Computed values

ZrTi2W (P4/mmm) by EAM (force field) (remark: without LO-TO splitting) → highest optical phonon frequency at Γ 252 cm^-1